formula & symmetry & system & functional & remark & result \\
\hline
monoclinic HfO2 & P21/c & Al on Hf's site next to Al on Hf's site, net spin 1 μB at charge -1 and 0 μB at charge -2, in a metastable form at charge -1 & r2SCAN & one charge is never the lowest (negative U); such energies were too low in their lab check & Eem for electron capture at q = -1 (vertical, if radiative) 2.82 eV \\
sapphire (alumina) & - & Zr dopant on an Al site, spin magnetic moments of 0 and 1 μB in charge states +1 and 0, respectively & DD-r2SCAN & such values missed their lab check & Eem for electron capture at q = +1 (vertical, if radiative) 1.78 eV; E_opt (vertical), electron photoionization to the conduction band from charge 0 4.25 eV; vertical transition energy for radiative hole capture, initial charge state 0 5.90 eV; vertical optical ionization energy, hole to the valence band, initial charge state +1 8.37 eV \\
monoclinic zirconia & #14 & interstitial C, total magnetization (μB): 1 for q = -3, 0 for q = -4, metastable minimum for q = -4 & HSE06 & one charge is never the lowest (negative U); the same atoms are lower as another defect; the host also self-traps holes; such energies were too low in their lab check & vertical transition energy for radiative hole capture, initial charge state -4 2.75 eV \\
Si (silicon) & - & substitutional Sb paired with interstitial C, spin magnetic moments of 0 and 1 μB in charge states +1 and 0, respectively & DD-r2SCAN & such values missed their lab check & Eem for electron capture at q = +1 (vertical, if radiative) 0.45 eV; E_opt (vertical), electron photoionization to the conduction band from charge 0 0.74 eV; vertical transition energy for radiative hole capture, initial charge state 0 0.41 eV; vertical optical ionization energy, hole to the valence band, initial charge state +1 0.70 eV \\
bixbyite yttrium oxide & - & Bi dopant on an Y site, 6-fold O-coordinated Y site, mean distance 2.28 Å, total magnetic moment 0 μB for q = 0 and 1 μB for q = -1 & HISS & one charge is never the lowest (negative U); the host also self-traps holes; such values missed their lab check & vertical transition energy for radiative hole capture, initial charge state -1 3.95 eV \\
3C-silicon carbide & #216 & Ir dopant on a Si site, spin magnetic moments of 0 and 1 μB in charge states +1 and 0, respectively & DD-r2SCAN & such values missed their lab check & Eem for electron capture at q = +1 (vertical, if radiative) 0.31 eV; E_opt (vertical), electron photoionization to the conduction band from charge 0 0.89 eV; vertical transition energy for radiative hole capture, initial charge state 0 1.71 eV; vertical optical ionization energy, hole to the valence band, initial charge state +1 2.30 eV \\
HfSiO4 (hafnium silicate) & #141 & N dopant on an O site, spin magnetic moments of 0 and 1 μB in charge states +1 and 0, respectively & DD-r2SCAN & one charge is never the lowest (negative U); the same atoms are lower as another defect; the spin is unsure; a lower electronic state was found; such values missed their lab check & Eem for electron capture at q = +1 (vertical, if radiative) 1.43 eV; vertical optical ionization energy, hole to the valence band, initial charge state +1 7.16 eV \\
low quartz (silica) & - & Al dopant on a Si site paired with interstitial H, spin magnetic moments of 1 and 0 μB in charge states +1 and 0, respectively & HSE06 & such energies were too low in their lab check & Eem for electron capture at q = +1 (vertical, if radiative) 6.39 eV; vertical optical ionization energy, hole to the valence band, initial charge state +1 1.44 eV \\
ordered Hf0.5Zr0.5O2 & #7 & Sc dopant on a Hf site paired with an O-site vacancy, at an O site coordinated by 2 Hf and 1 Zr (mean distance 2.11 Å), magnetic moment 0 μB in charge state +1 and 1 μB in charge state 0 & DD-r2SCAN & the host also self-traps holes; such values missed their lab check & vertical transition energy for radiative hole capture, initial charge state 0 3.25 eV; vertical optical ionization energy, hole to the valence band, initial charge state +1 5.54 eV \\
beta-silicon nitride & #176 & Hf dopant on a Si site paired with a N-site vacancy, on N bonded to 3 Si at 1.73 Å on average, magnetization 0 μB per cell at charge +3 and 1 μB per cell at charge +2, not the lowest-energy form at charge +2 & DD-r2SCAN & one charge is never the lowest (negative U); such values missed their lab check & Eem for electron capture at q = +3 (vertical, if radiative) 4.37 eV; vertical optical ionization energy, hole to the valence band, initial charge state +3 2.58 eV \\
bixbyite indium oxide & #206 & Na dopant on an In site, 6-fold O-coordinated In site, mean distance 2.18 Å, total magnetic moment 1 μB for q = -1 and 0 μB for q = -2 & r2SCAN & one charge is never the lowest (negative U); such energies were too low in their lab check & Eem for electron capture at q = -1 (vertical, if radiative) 0.77 eV \\
GaN (gallium nitride) & - & Cd dopant on a Ga site paired with a Ga-site vacancy, total magnetization (μB): 0 for q = 0, 1 for q = -1, metastable minimum for q = -1 & DD-r2SCAN & the same atoms are lower as another defect; a lower electronic state was found; such values missed their lab check & Eem for electron capture at q = 0 (vertical, if radiative) 0.67 eV; E_opt (vertical), electron photoionization to the conduction band from charge -1 2.70 eV; vertical transition energy for radiative hole capture, initial charge state -1 0.99 eV; vertical optical ionization energy, hole to the valence band, initial charge state 0 3.02 eV \\
beta-gallium oxide & #12 & Hf dopant on a Ga site paired with a Ga-site vacancy, 4-fold O-coordinated Ga site (mean distance 1.84 Å) and 4-fold O-coordinated Ga site (mean distance 1.84 Å), total magnetic moment 2 μB for q = 0 and 1 μB for q = -1 & HISS & it has rearranged away from the named sites; one charge is never the lowest (negative U); such values missed their lab check & Eem for electron capture at q = 0 (vertical, if radiative) 1.36 eV; E_opt (vertical), electron photoionization to the conduction band from charge -1 4.24 eV \\
cubic diamond (carbon) & - & substitutional O, spin magnetic moments of 0 and 1 μB in charge states 0 and -1, respectively & r2SCAN & the spin is unsure; may be a broken-symmetry spin state; such energies were too low in their lab check & Eem for electron capture at q = 0 (vertical, if radiative) 0.71 eV; E_opt (vertical), electron photoionization to the conduction band from charge -1 0.91 eV; vertical transition energy for radiative hole capture, initial charge state -1 3.45 eV; vertical optical ionization energy, hole to the valence band, initial charge state 0 3.65 eV \\
A-type lanthanum oxide & - & Sb dopant on a La site, total magnetization (μB): 1 for q = -1, 0 for q = -2, metastable minimum for q = -1 & DD-r2SCAN & one charge is never the lowest (negative U); such values missed their lab check & Eem for electron capture at q = -1 (vertical, if radiative) 1.15 eV; E_opt (vertical), electron photoionization to the conduction band from charge -2 3.31 eV \\